* alumotantite (aluminum orthotantalate): G0W0 with the Bethe-Salpeter equation (from r2SCAN) lowest G₀W₀-BSE excitation energy at Q = 0 5.10 eV, calculated binding energy of the exciton associated with the optical gap 0.54 eV
* ZnPtCa [#62]: r2SCAN+rVV10 formation energy from the elements -0.8 eV per atom
* AlBa3N3 [#176]: r2SCAN net magnetic moment μ 0.0 Bohr magnetons per atom
* orthorhombic Sc2 Se3 [Fddd], sodium atom occupying a scandium lattice site: a hydrogen-like model (on r2SCAN's band mass) (remark: a hydrogen-like estimate) acceptor ionisation energy (EA − EV) 0.01 eV, min(ET − EV, EC − ET) for the deepest defect level 0.06 eV